Simulation summary

[rev-vdW-DF2] Si(100)-(2×1)-H phase with all dimers doubly occupied as H–Si–Si–H, band of the rock of CH3 bonded to C (mixed with the C-C stretch of CH2 bonded to C and Si; C-C stretch of CH3 bonded to C; the 2nd highest in wavenumber of 3 such; one mode per cell) at the reacting site after the step Si-H* + Si(nPr)Cl3 → Si-Si(nPr)Cl2* + HCl, 1.2 nm² cell (remark: not checked against measurements; the product may have lower forms): out-of-plane IR intensity per cell = 0.4 km/mol
[rev-vdW-DF2] hydroxylated α-Al2O3(0001), with 15.3 bridging OH per nm², band of the bend of CH bonded to two C and Hf (mixed with the bend of OH bonded to two Al; the 6th highest in wavenumber of 8 such; one mode per cell) at the reacting site after the step O-H* + Hf(MeCp)2Me(OMe) → O-Hf(MeCp)2(OMe)* + CH4, 1.4 nm² cell (remark: not checked against measurements; the product may have lower forms): out-of-plane IR intensity per cell = 3.0 km/mol
[PBEsol] α-cristobalite SiO2(101) with 4.9 single silanols per nm², band of the bend of OH bonded to Si (mixed with the motion of the slab's own bonds; the 2nd highest in wavenumber of 3 such; one mode per cell) at the reacting site before the step Hf-O-H* + HfCl4 → Hf-O-HfCl3* + HCl (earlier: HfCl4 binds at O-H and loses Cl as HCl, then H2O replaces the grafted group's Cl with OH, releasing HCl (three times)), 1.6 nm² cell (remark: not checked against measurements; rough, from few k-points): IR intensity per cell summed over both in-plane directions = 76 km/mol
[PBEsol] chlorine-terminated Si0.5Ge0.5(100) (2×1 reconstruction, one chlorine atom at each end of every dimer), band of the Si-Cl stretch of Cl bonded to Si (mixed with the motion of the slab's own bonds; 4 modes per cell), 1.2 nm² cell (remark: not checked against measurements; one random arrangement of the alloy): out-of-plane IR intensity per cell = 53 km/mol
[rev-vdW-DF2] β-Si3N4(0001) covered with NH2 (6.0 nm⁻²) and NH (6.0 nm⁻²), band of the symmetric Mo-Cl stretch of Cl bonded to Mo (one mode per cell) at the reacting site after the step N-H* + MoCl5 → N-MoCl4* + HCl, 1.5 nm² cell (remark: not checked against measurements; the product may have lower forms; less sure, as it couples to atoms that were held): out-of-plane IR intensity per cell = 7.5 km/mol
[r2SCAN+rVV10] hydroxylated m-ZrO2(-111) surface at a bridging OH coverage of 4.5 nm⁻², band of the rock of CH3 bonded to Si (the highest in wavenumber of 3 such; 3 modes per cell) at the reacting site after the step O-H* + SiMe3(NMe2) → O-SiMe3* + HNMe2, 1.3 nm² cell (remark: not checked against measurements; the product may have lower forms): out-of-plane IR intensity per cell = 1.5 km/mol
[rev-vdW-DF2] GaN(10-10) surface with each top-layer Ga capped by one OH and each top-layer N by one H, band of the bend of NH bonded to three Ga (the lower in wavenumber of 2 such; 2 modes per cell), 1.0 nm² cell (remark: not checked against measurements): out-of-plane IR intensity per cell = 0.0 km/mol
[PBEsol] clean Si0.75Ge0.25(001)-2×1, band of the rock of SiH2 bonded to two Si (mixed with the wag of H bonded to two Si; motion of the slab's own bonds; the higher in wavenumber of 2 such; one mode per cell) at the reacting site after the step Si2H6(g) → Si2H5* + H* (at the two atoms of one dimer (bare Si and bare Si)), 2.4 nm² cell (remark: not checked against measurements; the product may have lower forms): out-of-plane IR intensity per cell = 1.3 km/mol
[rev-vdW-DF2] AlN(10-10) surface with each top-layer Al capped by one NH2 and each top-layer N by one H, band of the Al-N stretch of NH bonded to Al and Hf (mixed with the Hf-N stretch of NH bonded to Al and Hf; wag of NH2 bonded to Al and Hf; one mode per cell) at the reacting site after the step N-H* + HfCl4 → N-HfCl3* + HCl, 0.9 nm² cell (remark: not checked against measurements; the product may have lower forms): out-of-plane IR intensity per cell = 40 km/mol
[rev-vdW-DF2] OH-covered monoclinic HfO2(-111) (2.3 terminal OH nm⁻², 2.3 bridging OH nm⁻²), band of the torsion of OH bonded to Hf (one mode per cell) at the reacting site before the step O-H* + HfCl4 → O-HfCl3* + HCl, 1.3 nm² cell (remark: not checked against measurements): out-of-plane IR intensity per cell = 24 km/mol